{"compound": "BaSrZn4", "space_group": "Imm2", "method": "HSE06", "density of states within about 0.2 eV of the Fermi level [states/eV per atom]": 0.486}
{"compound": "ordered ScTe0.5S0.5", "space_group": "No. 160", "method": "PET-MAD-S 1.6 (machine-learned potential)", "formation energy [eV/atom]": -1.72}